Computed values

formula & case & theory & remark & quadrupole coupling C_Q of ¹⁷O [MHz] & field-gradient asymmetry η \\
\hline
low-density a-InGaZnO$_4$ model with ρ = 5.24 g·cm⁻³ & O atom (neighbours Zn at 1.92 Å (which has 3 O), In at 2.14 Å (5 O), Zn at 2.25 Å (4 O), In at 2.37 Å (3 O); 2.11 Å from the defect) at an O vacancy holding one H (charge -1; as H on metal; the missing O was bonded to 1 In, 1 Ga and 1 Zn; nearest metals Zn at 1.6 Å, Ga at 2.1 Å, In at 2.7 Å, In at 3.6 Å and In at 3.7 Å) & r²SCAN & such values missed their lab check; a learned potential made the glass; metals trap two of the electrons, and in HSE06 such forms are almost never as stable as charge +1; includes a lasting rearrangement of the glass & -3.00 & 0.83 \\